First-principles data

Ti3VGa2 (space group Cmmm) by r²SCAN → volume-normalised absorption cross-section of a small spherical particle in water over 400–700 nm 12 μm²/μm³, volume-normalised absorption cross-section of a small spherical particle in water over 700–1350 nm 4.3 μm²/μm³
C-type O3Tm2 by r²SCAN → number of electrons in occupied 5d states per Tm atom 1.2, thulium 5d band centre (filled states only, valence band top at zero) -2.08 eV, number of electrons in occupied 2p states per O atom 4.9, oxygen 2p band centre (filled states only, valence band top at zero) -1.48 eV